Calculated properties

KLaSeTe (R3m) by HSE => volume 35.7 Å³/atom
Cu3VS2Te2 (Cmm2) by PET-MAD-S 1.6 (machine-learned potential) (remark: without LO-TO splitting) => highest zone-center phonon 412 cm-1
Fe6AlGaGe4 (Immm) by r2SCAN+rVV10 => density of states within about 0.4 eV of the Fermi level 0.443 states/eV per atom, spin polarisation near the Fermi level -18.94 %, largest spin moment on one atom 2.226 μB, energy of mixing from Fe3GaGe2 and Fe3AlGe2 in the P6/mmm structure -0.847 meV/atom
SrCaAg3In (Cm) by HSE => density of states within about 0.4 eV of the Fermi level 0.438 states/eV per atom, energy of mixing from Sr2Ag3In and Ca2Ag3In in the Cm structure 4.075 meV/atom